Computed values

1. trigonal AlGa2AsSb2 in P3m1, (11-20)-oriented surface, 4.3 Å film: HSEsol valence band maximum below the vacuum level 5.57 eV
2. Sb2InP3 in P-6m2: DFT-PBEsol calculated band gap Eg 0.00 eV